VSi2 [P6222, hexagonal] by PBEsol on rescaled r2SCAN geometries (remark: not checked against measurements) → bulk ballistic conductance per unit area along [11-2-3] at 300 K 0.469 ×10¹⁵ S/m²